Calculated properties

1. tetragonal Ba2TlSbO6 (space group I4/m, no. 87), at 4 GPa: mBEEF volume 15 Å³/atom
2. MgZn2SeTe2 (space group P3m1): GGA-PBEsol volume 28 Å³/atom
3. orthorhombic Li2AgF3 (space group Immm, no. 71): r²SCAN volume 11 Å³/atom
4. rhombohedral CaNi4O8 (space group R-3m, no. 166): PET-OMat-S (machine-learned potential) volume 12 Å³/atom